Computed values

Crystal & Symmetry & Case & Method & Remark & Surface energy σ [J m-2] \\
\hline
Ni5O8 & C2/m & (100) surface, 4.5 Å film & hybrid DFT (HSE06) & not the ground state & 0.6 \\